Simulation summary

Co-Ag-Al compound Co3AgAl4 in P3m1; DFT-HSE06; D(E) averaged from about 0.2 eV below to about 0.2 eV above E_F 0.258 states/eV per atom; spin polarization ratio near the Fermi energy 23.81 %; maximum local spin moment 2.015 Bohr magnetons